Crystal & Symmetry & expt. & Method & G-modulus [GPa] & Elastic modulus (E) [GPa] \\
\hline
Au & P63/mmc & Au (Fm-3m): Young's modulus = 77 GPa (298 K, commercially pure); Au (fcc, Fm-3m): shear modulus = 28 GPa (293 K) & r2SCAN+rVV10 & 23 & 64 \\
triclinic Ga7TcSi8O28 & P1, triclinic & - & r2SCAN & 65 & 166 \\